{"formula": "cubic cobalt monosilicide", "sg": "P2_13, No. 198", "case": "self-supporting film (orientation (100), thickness 3.07 nm), 56-atomic-layer slab, Co/Si termination on both sides, each cut 1.32 Å above the adjacent Co/Si layer", "xc": "PBEsol on rescaled r²SCAN geometries", "remark": "functionals differ widely on its moments", "maximum magnetic moment per atomic site [Bohr magnetons]": 0.21, "lowest site magnetic moment (largest moment taken as positive) [Bohr magnetons]": -0.06, "signed sum of atomic magnetic moments in the 56-atom cell [Bohr magnetons]": 0.34}
{"formula": "cubic gallium(III) phosphide", "sg": "F-43m, No. 216", "case": "cleavage along the (111) plane, split across an interplanar gap of 2.36 Å, exposing gallium on one face and phosphorus on the opposite face", "xc": "r²SCAN", "largest local moment μ_max for a cleavage gap opened by 1.9 Å without relaxation [Bohr magnetons]": 0.12, "largest local moment μ_max for a cleavage gap opened by 2.6 Å without relaxation [Bohr magnetons]": 0.14, "largest local moment μ_max for a cleavage gap opened by 3.6 Å without relaxation [Bohr magnetons]": 0.15}
{"formula": "tetragonal Al3Hf", "sg": "I4/mmm, No. 139", "case": "unsupported nanowire of diameter 0.48 nm with its axis along [110], made, Al3Ti-type (D022), 6 atoms per axial period, composition Al4Hf2", "xc": "r²SCAN", "remark": "partly reconstructed from the ideal cut; magnetic here, unlike the bulk, perhaps spuriously; another spin state competes", "maximum magnetic moment per atomic site [Bohr magnetons]": 0.46, "lowest site magnetic moment (largest moment taken as positive) [Bohr magnetons]": -0.02, "signed sum of atomic magnetic moments in the 6-atom cell [Bohr magnetons]": 0.89}
{"formula": "cubic hafnium mononitride", "sg": "Fm-3m, No. 225", "case": "unsupported nanowire of diameter 1.05 nm with its axis along [110], made, 24-atom Hf12N12 repeat unit", "xc": "PBEsol on rescaled r²SCAN geometries", "remark": "another spin state competes", "maximum magnetic moment per atomic site [Bohr magnetons]": 0.28, "lowest site magnetic moment (largest moment taken as positive) [Bohr magnetons]": -0.01, "signed sum of atomic magnetic moments in the 24-atom cell [Bohr magnetons]": 0.65}
{"formula": "cubic cobalt aluminide", "sg": "Pm-3m, No. 221", "case": "unsupported nanowire of diameter 2.11 nm with its axis along [100], made, 88-atom Al44Co44 repeat unit", "xc": "PBEsol", "remark": "another spin state competes", "maximum magnetic moment per atomic site [Bohr magnetons]": 1.41, "lowest site magnetic moment (largest moment taken as positive) [Bohr magnetons]": -0.04, "signed sum of atomic magnetic moments in the 88-atom cell [Bohr magnetons]": 9.74}
{"formula": "hexagonal cobalt", "sg": "P6_3/mmc, No. 194", "case": "cleavage along the (10-11) plane, bulk interplanar distance at the cut d = 1.56 Å", "xc": "PBEsol", "largest local moment μ_max for a cleavage gap opened by 1.05 Å without relaxation [Bohr magnetons]": 1.83, "largest local moment μ_max for a cleavage gap opened by 1.4 Å without relaxation [Bohr magnetons]": 1.84, "largest local moment μ_max for a cleavage gap opened by 1.9 Å without relaxation [Bohr magnetons]": 1.84, "largest local moment μ_max for a cleavage gap opened by 2.6 Å without relaxation [Bohr magnetons]": 1.83, "largest local moment μ_max for a cleavage gap opened by 3.6 Å without relaxation [Bohr magnetons]": 1.83, "largest magnetic moment on any atom after complete rigid separation [Bohr magnetons]": 1.82}
{"formula": "tetragonal titanium trialuminide", "sg": "I4/mmm, No. 139", "case": "self-supporting film (orientation (112), thickness 1.83 nm), D0_22 structure, 8 atomic layers thick", "xc": "RPBE on rescaled r²SCAN geometries", "remark": "functionals differ widely on its moments", "maximum magnetic moment per atomic site [Bohr magnetons]": 0.00}
{"formula": "cubic copper", "sg": "Fm-3m, No. 225", "case": "(111) cleavage through a layer of substitutional Mn on Cu sites, 18.09 Mn atoms/nm² (1 per primitive in-plane cell), charge-neutral supercell, cleaved between atomic layers 2.06 Å apart", "xc": "r²SCAN", "largest local moment μ_max for a cleavage gap opened by 0.25 Å without relaxation [Bohr magnetons]": 3.37, "largest local moment μ_max for a cleavage gap opened by 0.45 Å without relaxation [Bohr magnetons]": 3.42, "largest local moment μ_max for a cleavage gap opened by 0.5 Å without relaxation [Bohr magnetons]": 3.42, "largest local moment μ_max for a cleavage gap opened by 0.65 Å without relaxation [Bohr magnetons]": 3.45, "largest local moment μ_max for a cleavage gap opened by 0.9 Å without relaxation [Bohr magnetons]": 3.47, "largest local moment μ_max for a cleavage gap opened by 1.4 Å without relaxation [Bohr magnetons]": 3.51}
{"formula": "cubic nickel", "sg": "Fm-3m, No. 225", "case": "self-supporting film (orientation (100), thickness 1.73 nm), 10-layer slab", "xc": "r²SCAN on rescaled PBEsol geometries", "remark": "a lower magnetic state may have been missed", "maximum magnetic moment per atomic site [Bohr magnetons]": 0.81, "lowest site magnetic moment (largest moment taken as positive) [Bohr magnetons]": 0.74, "signed sum of atomic magnetic moments in the 10-atom cell [Bohr magnetons]": 7.58}
{"formula": "cubic molybdenum", "sg": "Im-3m, No. 229", "case": "(100) cleavage through a layer of substitutional Be on Mo sites, 2.52 Be atoms/nm² (1 per 4 primitive surface cells), charge-neutral supercell, cleaved between atomic layers 1.58 Å apart", "xc": "r²SCAN", "remark": "r2SCAN probably overstates the clean faces' magnetism", "largest local moment μ_max for a cleavage gap opened by 2.2 Å without relaxation [Bohr magnetons]": 0.90, "largest magnetic moment on any atom after complete rigid separation [Bohr magnetons]": 1.10}
{"formula": "cubic trimolybdenum silicide", "sg": "Pm-3n, No. 223", "case": "unsupported nanowire of diameter 0.78 nm with its axis along [100], made, 16-atom Mo12Si4 repeat unit", "xc": "r²SCAN", "remark": "magnetic here, unlike the bulk, perhaps spuriously", "maximum magnetic moment per atomic site [Bohr magnetons]": 0.46, "lowest site magnetic moment (largest moment taken as positive) [Bohr magnetons]": -0.23, "signed sum of atomic magnetic moments in the 16-atom cell [Bohr magnetons]": 1.94}
{"formula": "tetragonal niobium arsenide", "sg": "I4_1md, No. 109", "case": "self-supporting film (orientation (112), thickness 0.68 nm), 6 atomic planes, different top and bottom terminations (top: Nb), ordered array of 3.2 Cl adatoms per nm² on the upper surface", "xc": "RPBE on rescaled r²SCAN geometries", "remark": "functionals differ widely on its moments", "maximum magnetic moment per atomic site [Bohr magnetons]": 0.62, "lowest site magnetic moment (largest moment taken as positive) [Bohr magnetons]": -0.02, "signed sum of atomic magnetic moments in the 13-atom cell [Bohr magnetons]": 2.03}
{"formula": "hexagonal silicon nitride", "sg": "P6_3/m, No. 176", "case": "brittle cleavage on a (10-10) plane containing an interstitial hydrogen layer, β-Si3N4 prototype, Γ_H = 4.53 nm⁻² or 1 per primitive cell of the fracture plane, cell charge q = 0, fracture through the 1.24 Å interlayer gap, two Si-terminated faces", "xc": "r²SCAN", "remark": "the guest affects this cut only indirectly", "largest local moment μ_max for a cleavage gap opened by 0.25 Å without relaxation [Bohr magnetons]": 0.37, "largest local moment μ_max for a cleavage gap opened by 0.45 Å without relaxation [Bohr magnetons]": 0.37, "largest local moment μ_max for a cleavage gap opened by 0.65 Å without relaxation [Bohr magnetons]": 0.37, "largest local moment μ_max for a cleavage gap opened by 0.9 Å without relaxation [Bohr magnetons]": 0.36, "largest local moment μ_max for a cleavage gap opened by 1.4 Å without relaxation [Bohr magnetons]": 0.36, "largest local moment μ_max for a cleavage gap opened by 2.2 Å without relaxation [Bohr magnetons]": 0.36}